Formula	Space group	System	Theory	Remark	Result
OH-terminated amorphous HfO2 (6.7 OH nm⁻²)	-	bis(ethylcyclopentadienyl)ruthenium adsorbed on a full inhibitor layer of bis(dimethylamino)dimethylsilane (bound by SiMe2(NMe2)2 + H* → SiC4H12N* + C2H7N; 1.7 per nm²), cell footprint 1.19 nm²	transition-state theory on rev-vdW-DF2//r2SCAN+rVV10	not checked against measurements; one patch of a glass that a learned potential made; with estimated vibrations	Arrhenius activation energy for molecular desorption (250 °C) 0.56 eV; base-10 logarithm of the rate constant for desorption of the intact molecule in s⁻¹ at 150 °C 11.5; base-10 logarithm of the rate constant for desorption of the intact molecule in s⁻¹ at 250 °C 12.8
gas-phase reaction WCl5 + Si(OH)2(OSiH3)2 → W(OSi(OH)(OSiH3)2)Cl4 + HCl	-	second reactant: a molecular model of a geminal silanol; surface modeled: silica	transition-state theory with Eckart tunneling on ωB97M-V//ωB97X-D3(BJ)	not checked against measurements; overstated, as the saddle lies below the reactants; strong spin-orbit coupling is left out	common logarithm of the high-pressure limiting rate coefficient in cm³ molecule⁻¹ s⁻¹ at 100 °C -14.4; common logarithm of the high-pressure limiting rate coefficient in cm³ molecule⁻¹ s⁻¹ at 200 °C -14.8; common logarithm of the high-pressure limiting rate coefficient in cm³ molecule⁻¹ s⁻¹ at 300 °C -15.1; common logarithm of the high-pressure limiting rate coefficient in cm³ molecule⁻¹ s⁻¹ at 400 °C -15.3
amorphous 2:1:3 indium-gallium-zinc oxide	-	In atom (bonded to 6 O; 3.04 Å from the defect) at an O vacancy holding two H (charge 0; as two H on metals; the missing O was bonded to 1 In and 2 Zn; nearest metals Zn at 2.2 Å, In at 2.2 Å, Zn at 2.4 Å, In at 2.9 Å and Zn at 3.2 Å)	r2SCAN meta-GGA	such values missed their lab check, which had only other elements; a learned potential made the glass	¹¹⁵In quadrupolar coupling constant C_Q -247 MHz; quadrupolar asymmetry 0.24
reaction of the adsorbed tetramethylethylenediamine complex Ni(tmeda)Cl2 with adsorbed AlI2 to yield the adsorbates Ni(tmeda)Cl and AlClI2 on NiAl(110) terminated by aluminum and nickel	-	tmeda: tetramethylethylenediamine	RPBE//rev-vdW-DF2	further bonds break past the saddle	activation energy relative to the separately adsorbed reactants 0.21 eV
Hf–O bond cleavage in Hf(OH)3-OHf(OH)3 (a cluster model of HfO2) by OH⁻ in aqueous solution	-	explicit solvation by 4 extra waters, 1 molar etchant, hydrolytic mechanism	ωB97M-V/SMD//B3LYP-D4	this method missed its lab check; the metal has fewer neighbors than in many solids, so may react far more easily than its film; the metal may hold too few waters; ωB97M-V's barriers on metals are below measured ones; forms with a further bridge, which can be much lower, were left out	gas-phase electronic contribution to ΔG‡ at 25 °C 40.1 kJ/mol; continuum solvation contribution to ΔG‡ at 25 °C 11.8 kJ/mol; ΔZPE‡ at 25 °C -0.2 kJ/mol; thermal contribution to the activation enthalpy (excluding zero-point energy) at 25 °C -3.9 kJ/mol; activation entropy term −TΔS‡ at 25 °C 7.4 kJ/mol
MoPt2 intermetallic	Immm, No. 71	r2SCAN-optimized geometry with lattice parameters a < b < c	PBEsol + Boltzmann transport with a constant mean free path	the same calculation in r2SCAN missed its lab check; the lattice has imaginary phonons at 295 K in one or more functionals; so anisotropic that a polycrystal's value can lie far from the mean	effective carrier density derived from the magnitude of the averaged Hall coefficient at 295 K 5.41 ×10²² cm⁻³; μH(295 K) per nm of mean free path 1.38 cm²/Vs
beta-Ga2O3	C2/m, No. 12	Li_Ga-H_i complex, energetically preferred configuration in each charge state	DD-r2SCAN	the supercell may bias an open shell's anisotropy; not checked against measurements	biaxial strain coefficient of the formation energy, (001) plane, tensile strain positive, charge state q = 0 -92 meV/%; strain coefficient of the formation energy for uniaxial stress along [100], tension positive, charge state q = 0 -66 meV/%
reaction Ir(CH2CHCHCH2)(Cp)* + O* → Ir(Cp)* + CH2CHCHCH2O* on Ir(211)	-	-	RPBE//rev-vdW-DF2	this method puts whole depositions too far uphill	reaction energy at infinite separation of the adsorbed species -1.46 eV
diamond cubic Si	-	Sn_Si-H_i complex, charge 0, spin 1/2, about C3v symmetry, nucleus: Si with 4 Si at 2.34 to 2.36 Å and 1 H at 2.69 Å, 3.84 Å from the atom with the most spin, mean of 3 alike	DD-PBE0 on HSE06 geometries	this charge is never the stable one; sensitive to the k-mesh; rough, as it's sensitive to the k-mesh; the isotropic part lacks core polarization	²⁹Si a_iso -29.2 MHz; ²⁹Si dipolar hyperfine coupling T (A∥ = a_iso + 2T) -4.15 MHz
bare TiN(100) versus amorphous Si3N4 with 4.3 NH2 and 4.3 NH per nm²	-	initial uptake of (1-ethyl-1,4-cyclohexadiene)(ethylbenzene)ruthenium after the inhibitor aniline (100 Pa; a layer with a one-molecule gap in each cell wherever it stays), precursor at 10 Pa	transition-state theory on r2SCAN+rVV10 (no better than guessing on published processes)	this method missed its lab check on sticking probabilities; first steps on ideal surfaces, not a film's selectivity; one patch of a glass that a learned potential made; the slab has a lower form; this approach missed its lab check on selectivity; uptake on Si3N4 is rough; uptake on TiN(100) is rough	log10 of the uptake rate on TiN(100) over that on Si3N4 at 250 °C -5.4; log10 of the uptake rate on TiN(100) over that on Si3N4 at 350 °C -5.0
α-cristobalite SiO2(101) surface with 2.4 OSi(CH3)3 and 2.4 OH groups per nm²	-	Al atom (bonded to 2 C and Cl, and to O of the surface) of intact adsorbed AlMe2Cl, surface concentration Γ = 0.61 nm⁻²	PBEsol ΔSCF on r2SCAN+rVV10 geometries	not checked against measurements; one of several forms of this termination	ΔBE(Al 2p3/2) vs. Al bonded to 2 C and Cl in AlMe2Cl(g) -2.16 eV
H3PO4 attack on a Si(CH3)(OH)2-NHSiH3 cluster representing SiCN with Si–N bond rupture in aqueous medium	-	microsolvated by 3 extra waters, 1 mol/L etchant, associative route	LC-ωPBE-D3(BJ)/SMD//B3LYP-D4	this method missed its lab check; ωB97M-V's Si-N barriers are far below those from measured etch rates	activation free energy at 25 °C (largest rise from the reactants or any earlier minimum) 44.5 kJ/mol; log10 of the per-bond transition state theory rate in s⁻¹ at 25 °C in 1 M etchant 5.0
Al interstitial in a-Al2SiO5	-	net charge +1, Fermi energy at midgap, cell average over ground-state sites	r2SCAN meta-GGA	not checked against measurements; a learned potential made the glass	E_sol vs. bulk Al -0.31 eV; formation energy with μ_Al set to the energy of an isolated Al atom -3.90 eV
amorphous InGaZnO4 of low density (5.24 g/cm³)	-	O atom (bonded to 3 In and 1 Zn; 3.51 Å from the defect) at an O vacancy (charge +2; the missing O was bonded to 2 Ga and 1 Zn; nearest metals Zn at 2.3 Å, Ga at 2.5 Å, Ga at 2.7 Å, In at 3.3 Å and Ga at 3.8 Å)	LAK on r2SCAN geometries	such values missed their lab check; a learned potential made the glass; includes a lasting rearrangement of the glass	¹⁷O C_Q 3.82 MHz
reaction 5 Al(C2H5)3(g) + TaF5(g) → Ta(s) + 5 Al(C2H5)2F(g) + 5/2 C2H4(g) + 5/2 C2H6(g)	-	-	rev-vdW-DF2	this method missed its lab check, putting depositions too far uphill	E_elec(products) − E_elec(reactants) -1.47 eV; reaction free energy at 200 °C with each gas at 1 bar -4.27 eV; reaction free energy at 300 °C with each gas at 1 bar -4.84 eV; reaction free energy at 400 °C with each gas at 1 bar -5.38 eV
amorphous 1:1:4 indium-gallium-zinc oxide	-	O atom (neighbours Zn at 1.89 Å (which has 3 O), Zn at 2.05 Å (5 O), Zn at 2.06 Å (4 O), Zn at 2.15 Å (4 O); 2.86 Å from the defect) at an O vacancy (charge 0; the missing O was bonded to 4 Zn; nearest metals Zn at 1.7 Å, Zn at 1.8 Å, Zn at 2.0 Å, Zn at 2.1 Å and Zn at 2.8 Å)	r2SCAN meta-GGA	not checked against measurements; a learned potential made the glass; with the core hole its sign may differ	initial-state O 1s core-level binding energy shift relative to the O average in the defect-free film 0.43 eV; O 1s binding energy shift in the initial-state approximation, relative to the same atom without the defect 0.19 eV
SiN* + * → N* + Si* on Ru(0001), with * a surface site	-	-	rev-vdW-DF2	-	N-Si separation at the saddle point for the dissociating bond 2.33 angstrom; TS imaginary mode frequency with a frozen slab (absolute value) 162 cm-1; net Bader charge of the adsorbate at the transition state -0.36 e; ZPVE correction to the forward barrier height -0.01 eV
gas-phase oxidative addition MoCp2 + Si2H6 → Mo(SiH3)2Cp2	-	-	PW6B95-D3(BJ)//ωB97X-D3(BJ)	the same calculation in ωB97M-V missed its lab check on activation energies	transition-state enthalpy relative to the separated reactants at 298 K for the triplet pathway 21.4 kJ/mol
amorphous In-Ga-Zn oxide (In:Ga:Zn = 1:3:2)	-	Zn atom (bonded to 4 O; 3.55 Å from the defect) at an O vacancy holding one H (charge +1; as H on metal; the missing O was bonded to 2 In, 1 Ga and 1 Zn; nearest metals In at 2.1 Å, In at 2.2 Å, Ga at 2.2 Å, Zn at 2.6 Å and Zn at 3.6 Å)	HSE06 on r2SCAN geometries	such values missed their lab check; a learned potential made the glass	⁶⁷Zn C_Q 21.3 MHz
interstitial oxygen in amorphous indium gallium oxide (In:Ga = 1:5)	-	at a site where it rests at charge 0 as a peroxide ion, with O bonded to Ga at 1.94 Å, Ga at 1.95 Å, and O bonded to Ga at 1.94 Å	HSE06 hybrid DFT	a learned potential made the glass; not checked against measurements, and a related check on crystals missed; a single hole may be bound too weakly; one site in one model; includes a lasting rearrangement of the glass	double acceptor level (-2/-1) below Ec 1.75 eV; double acceptor level (-2/-1) above Ev 1.04 eV
Ti3AlC(001)–amorphous HfO2–Ti3AlC(001) junction	-	O atom (bonded to 3 Hf at 2.04 to 2.19 Å and 1 Ti at 2.08 Å; 2.1 Å into the amorphous HfO2 from the electrode's outer plane) in a stack	PBEsol ΔSCF on r2SCAN geometries	atoms' shifts narrowly missed their lab check; one small model of the interface; the stack's own moments are left out; the shift's zero is unsure by a few tenths of an eV	O 1s binding energy shift relative to the average in amorphous HfO2 at 3 to 5.5 Å from the metal 0.18 eV; initial-state O 1s CLS relative to the average line 3 to 5.5 Å into the amorphous HfO2 from the metal 0.55 eV; electronic relaxation contribution to the O 1s BE shift vs. the average over oxygen atoms 3 to 5.5 Å from the metal in amorphous HfO2 -0.37 eV
gaseous PhSH	-	name: benzenethiol	binary-encounter-Bethe (BEB) theory on Hartree-Fock orbitals with an ωB97M-V threshold	not checked against measurements	total electron impact ionisation cross-section at 10 eV 0.488 Å²; total electron impact ionisation cross-section at 12 eV 1.35 Å²; total electron impact ionisation cross-section at 15 eV 3.04 Å²; total electron impact ionisation cross-section at 20 eV 6.39 Å²; total electron impact ionisation cross-section at 30 eV 11.3 Å²; total electron impact ionisation cross-section at 50 eV 15.4 Å²
polar Pca2₁ HfO2 with cation-site fractions of 12.5% La and 6.25% W	-	fully relaxed at zero stress, one Hf26La4W2O64 special quasirandom structure, uniform switching path that exchanges the polar and spacer layers	r2SCAN+rVV10	not checked against measurements	relative energy of the reversed state (initial state = 0, dopants not redistributed) 14.0 meV per formula unit; ½ΔP on switching, c-axis component 44.8 μC/cm²
zinc blende Ge0.5Si0.5	-	Li_i center, ordered model, q = +1, n_def = 1×10²⁰ cm⁻³, without phonon-carrier scattering	r2SCAN + T-matrix and Boltzmann transport	this method missed its lab check on dopants that give free carriers; the real, disordered material conducts heat much less well	lattice thermal conductivity κL at room temperature with the defect modeled as a massless force-constant perturbation 106 W/mK
gas-phase dissociation GaMe2(NMe2) → GaMe(NMe2) + CH3	-	-	ωB97M-V//ωB97X-D3(BJ)	not checked against measurements	bond dissociation energy D_0 3.30 eV
wurtzite AlN	-	Si_Al center, defect charge +1, conc. 1E20 cm-3, w/o free-carrier scattering, directional avg.	HSE06 (partly with r2SCAN force constants) + T-matrix and Boltzmann transport	the same calculation in r2SCAN missed its lab check on dopants that give free carriers; the defect's scattering is probably a little low	κL (300 K, defect IFC perturbation only) 302 W/mK
the intermediate in the aqueous cleavage of the Ti-N bond of Ti(OH)3-NHTi(OH)3 (a cluster model of the oxidised surface of a nitride of Ti) by HCl	-	3 further explicit waters, etchant at 1 mol/L, its parts already together, a path on which the metal first binds the new group; at this point: with the bond whole and a new group other than water on the metal	ωB97M-V/SMD//B3LYP-D4	-	Wiberg bond order (WBO) of the titanium–nitrogen bond to the leaving group 0.47; intrinsic atomic orbital partial charge on the central titanium atom 1.33 e; leaving-nitrogen IAO charge -0.95 e; Wiberg bond order (WBO) of the new titanium–chlorine bond 0.67
Cu	Fm-3m, No. 225	substrate-free layer, 3.1 nm thick, parallel to the (111) plane, 15 atomic layers thick, top surface covered by an ordered nitrogen overlayer at 9 atoms nm⁻², T = 300 K, current ∥ [1-21]	RPBE on rescaled r2SCAN geometries	not checked against measurements	ballistic conductance per unit width at E − EF = -0.2 eV 36.4 G₀/nm; ballistic conductance per unit width at E − EF = -0.1 eV 36.7 G₀/nm; ballistic conductance per unit width at E − EF = +0.1 eV 35.1 G₀/nm; ballistic conductance per unit width at E − EF = +0.2 eV 32.6 G₀/nm
MoF4(NH2)⁺ → NH2⁺ + MoF4 (gas phase)	-	-	ωB97M-V//ωB97X-D3(BJ)	not checked against measurements	D(0 K) 4.46 eV
dual cation-doped m-Hf0.5Zr0.5O2 (P21/c) with La on 6.25% and Ga on 6.25% of cation sites and charge-compensating vacancies on 3.12% of O sites	-	cell and ions relaxed to zero stress, single Hf14Zr14La2Ga2O62 SQS cell	r2SCAN meta-GGA	not checked against measurements	ε∞ (mean) 4.62
gaseous ZnH(NiPr2)	-	name: (diisopropylamido)hydridozinc	binary-encounter-Bethe (BEB) theory on Hartree-Fock orbitals with an ωB97M-V threshold	not checked against measurements	total electron impact ionisation cross-section at 50 eV 19.6 Å²; total electron impact ionisation cross-section at 70 eV 21.0 Å²; total electron impact ionisation cross-section at 100 eV 20.7 Å²; total electron impact ionisation cross-section at 200 eV 16.8 Å²; total electron impact ionisation cross-section at 500 eV 10.2 Å²; total electron impact ionisation cross-section at 1000 eV 6.29 Å²
TiO2 in the anatase structure with Ti-site substitution of 1 Si per 8 f.u.	-	pseudomorphic (101) layer, biaxial strain ε∥ = -2%, sp. gr. Cm	HSE06 on r2SCAN+rVV10 geometries	not checked against measurements	computed energy band gap 3.42 eV